When ZrCl4 on a clean Ge(111) slab with a (2×2) adatom–rest-atom structure (undissociated, 0.60 molecules/nm²) is calculated with r2SCAN+rVV10, the length of the shortest adsorbate-to-surface Zr-Ge bond is 2.98 Å and the largest change in d(Zr–Cl) from the free to the adsorbed molecule is 0.045 Å.